Simulation summary

H-passivated GaN(000-1), neutral S atom on N's site, three out of four top-layer atoms carry H, 1.05 nm² simulation cell | HSE06-D3(BJ)//r2SCAN+rVV10 (remark: r2SCAN+rVV10 missed its lab check; includes a rearrangement of the surface; its electronic state is in doubt; other bonds change too; the polar slab has an unscreened field) | segregation energy from the fifth atomic layer to the top atomic layer (a covered site) (negative if favourable) -1.60 eV
α-Al₂O₃(0001) (hydroxylated, bridging OH: 15.3 nm⁻²), band of the bend of OH bonded to two Al (the 2nd highest in wavenumber of 3 such; one mode per cell) at the reacting site before the step O-H* + HfBr4 → O-HfBr3* + HBr, lateral cell size 1.4 nm² | DFT-PBEsol (remark: such values missed their lab check in r2SCAN+rVV10; less sure, as it couples to atoms that were held) | harmonic wavenumber 782 cm-1
a-GaZnO (Ga:Zn = 5:1), Ga atom (bonded to 4 O; to 5 O without the defect; 2.19 Å from the defect) at an O vacancy (charge +2; the missing O was bonded to 3 Ga; nearest metals Ga at 2.0 Å, Ga at 2.2 Å, Ga at 2.2 Å, Ga at 3.1 Å and Ga at 3.6 Å) | HSE06 on r2SCAN geometries (remark: such values missed their lab check; a learned potential made the glass) | quadrupole coupling C_Q of ⁷¹Ga 22.9 MHz
a-InZnO (In:Zn = 1:1), O atom (neighbours Zn at 1.90 Å (which has 4 O), Zn at 1.97 Å (4 O), Zn at 2.01 Å (4 O), In at 2.07 Å (5 O); 2.3 Å from the defect) at an O vacancy (charge +2; the missing O was bonded to 2 In and 2 Zn; nearest metals In at 2.2 Å, Zn at 2.3 Å, Zn at 2.5 Å, In at 2.7 Å and Zn at 2.9 Å), spectral broadening 1 eV, measured ZnO peak used as the energy calibration standard | LAK with a full core hole on r2SCAN geometries (remark: such values missed their lab check; a learned potential made the glass; includes a lasting rearrangement of the glass) | onset of the O K-edge absorption (where the cross-section reaches 0.25 Mb) 531.85 eV | centroid of the O K-edge absorption (over 528 to 548 eV) 538.72 eV | peak energy of the O K-edge absorption (1st of 3 peaks) 536.5 eV | peak energy of the O K-edge absorption (2nd of 3 peaks) 540.3 eV | peak energy of the O K-edge absorption (3rd of 3 peaks) 546.4 eV
aqueous oxidation of the Si-H bond of SiH(SiH₃)₂-H (a cluster model of silicon) by H₂O₂ with HF, 1 mol dm⁻³ preassociated etchant, 3 further water molecules treated explicitly, oxidation in one elementary step | LC-ωPBE-D3(BJ)/SMD//B3LYP-D4 (remark: this method missed its lab check; the change with temperature is unreliable) | log10 of the Eyring rate per bond in s⁻¹ (80 °C, 1 mol/L of preassociated etchant) -12.9
heavily S-doped GaAlAs₂ (P-4m2) with 3.12% substitution on the As sublattice (6.8×10²⁰ cm⁻³), ordered alloy, periodic dopants in charge state q = 0, undoped lattice parameters from r2SCAN, w/o SOC | TASK on r2SCAN geometries (remark: the same calculation in HSE06 missed its lab check; the sampled k-points may miss some valleys) | optical effective mass (undoped host with as many electrons in jellium) 0.337 m_e | unscreened plasma energy (undoped host with as many electrons in jellium) 1.67 eV
zinc-blende CdTe (space group F-43m), Mo on Cd's site | DFT-HSE06 | distance from the Mo atom to its nearest neighbour, Te (charge +2) 2.63 Å | displacement of the Mo atom from the lattice site (charge +2) 0.07 Å | distance from the Mo atom to its nearest neighbour, Te (charge +1) 2.70 Å | displacement of the Mo atom from the lattice site (charge +1) 0.10 Å | distance from the Mo atom to its nearest neighbour, Te (charge 0) 2.74 Å | displacement of the Mo atom from the lattice site (charge 0) 0.02 Å
wurtzite AlN (space group P63mc), Mg on Al's site next to Y on Al's site, charge 0, spin 1/2, about Cs symmetry, nucleus: N with 2 Al at 1.87 to 1.88 Å, 1 Mg at 2.12 Å and 1 Y at 2.17 Å, with the most spin | DFT-HSE06 | principal ¹⁴N hyperfine value (smallest in size) -10.3 MHz | principal ¹⁴N hyperfine value (middle in size) -10.7 MHz | principal ¹⁴N hyperfine value (largest in size) 90.3 MHz | core-polarization part of the isotropic ¹⁴N hyperfine coupling -33.5 MHz
amorphous 3:2:1 indium-gallium-zinc oxide, O atom (neighbours Ga at 1.88 Å (which has 6 O), In at 2.19 Å (6 O), In at 2.20 Å (6 O)), quenched, defect-free, sample ID 5, 1 eV broadening applied, energy calibrant: measured ZnO peak | r2SCAN with a full core hole (remark: such values missed their lab check; a learned potential made the glass) | onset of the O K-edge absorption (where the cross-section reaches 0.25 Mb) 531.68 eV | centroid of the O K-edge absorption (over 528 to 548 eV) 538.34 eV | peak energy of the O K-edge absorption (1st of 2 peaks) 533.7 eV | peak energy of the O K-edge absorption (2nd of 2 peaks) 536.5 eV
amorphous HfO₂ surface with F at an areal density of 6.7 atoms/nm², surface Hf atom (bonded to 5 O and F, and to N of the adsorbate; 3.4 Å below the adsorbate-free surface's top heavy atom) beside intact adsorbed trisilylamine, surface coverage 0.84 nm⁻² | PBEsol ΔSCF on r2SCAN+rVV10 geometries (remark: its lab check passed, but had no case like this; one small patch, and a learned potential made the glass; the surface is metastable, as it has a lower form; its calibration, in a metal, may not carry over; less sure for a transition metal in a compound) | core-level Hf 4f7/2 binding energy (from the vacuum level of the adsorbate-free surface, calibrated to one measured line) 22.01 eV
zincblende gallium monoarsenide, Ni in an interstitial position (Niᵢ), charge 0, atom: Ga with 1 Ni at 2.42 Å and 4 As at 2.44 to 2.52 Å, 2.4 Å from the defect | r2SCAN ΔSCF (remark: such values missed their lab check, which had only other elements; one k-point can split like atoms by about 0.3 eV) | core-level Ga 2p binding-energy shift (relative to the perfect crystal) -0.14 eV | initial-state part of the Ga 2p shift (relative to the perfect crystal) -0.07 eV | final-state (screening) part of the Ga 2p shift (relative to the perfect crystal) -0.07 eV
a-InZnO (In:Zn = 5:1), In atom (bonded to 5 O; to 6 O without the defect; 2.55 Å from the defect) at an O vacancy holding one H (charge +1; as H on metal; the missing O was bonded to 2 In and 1 Zn; nearest metals Zn at 1.9 Å, In at 2.2 Å, In at 2.6 Å, Zn at 2.7 Å and In at 3.3 Å) | DFT-r2SCAN (remark: such values missed their lab check, which had only other elements; a learned potential made the glass; includes a lasting rearrangement of the glass) | quadrupole coupling C_Q of ¹¹⁵In -235 MHz | field-gradient asymmetry η 0.60
diamond cubic elemental silicon (space group Fd-3m), substitutional Te dopant paired with a substitutional Pt dopant (TeSi–PtSi), energetically preferred configuration in each charge state | DFT-HSE06 | change in formation energy at a hydrostatic volume change of -1.5% (charge +1, Fermi level at the valence band top) 104 meV | change in formation energy at a hydrostatic volume change of +1.5% (charge +1, Fermi level at the valence band top) -102 meV | change in formation energy at -2% biaxial strain in the (001) plane in the most favourable orientation (charge +1, Fermi level at the valence band top) 129 meV | change in formation energy at +2% biaxial strain in the (001) plane in the most favourable orientation (charge +1, Fermi level at the valence band top) -145 meV | change in formation energy at -1% strain under uniaxial stress along [110] in the most favourable orientation (charge +1, Fermi level at the valence band top) 20 meV | change in formation energy at +1% strain under uniaxial stress along [110] in the most favourable orientation (charge +1, Fermi level at the valence band top) -53 meV
bare tetragonal SrTiO3(001), TiO2-ended, ordered monolayer of C6H6O (R-OH → RO* + H*, R = phenyl, H* on a surface anion), 4.95 molecules per nm², 3 per cell | r2SCAN+rVV10 on rev-vdW-DF2 geometries (remark: this kind of calculation missed its lab check; such changes were mostly too negative) | change in work function on coating (the step in the vacuum level, with no band bending) -0.34 eV
InGaZnO4 (space group P2/m), Li on Zn's site next to Sn on In's site, with its cations ordered, on the In site with 6 O neighbours at a mean 2.19 Å, net spin 1 μB at charge +1 and 0 μB at charge 0, in a metastable form at charge +1 | HISS (remark: the pair isn't bound at some charges; such values missed their lab check) | vertical emission energy if radiative (electron capture at charge +1) 1.89 eV | vertical photoionization energy (hole release from charge +1) 2.15 eV
reaction TiCl4* → TiCl3* + Cl* on Al-terminated γ-TiAl(110) precovered with 3.7 CH3CH(CH2)CH3 per nm², simulation cell of 1.37 nm² in the surface plane | harmonic transition-state theory on RPBE//rev-vdW-DF2 (remark: the barrier may be too high, as the path starts above the reactants' lowest state; the surface itself rearranges; the layer rearranges into a higher form than its reference, and a lower one may exist; may include a further rebuilding of the surface; any barrier to entering the layer is left out; may be too fast, as any rise to the separated fragments isn't counted) | log10 of the reaction probability per collision from the gas (300 °C, if the layer doesn't block it) -21.5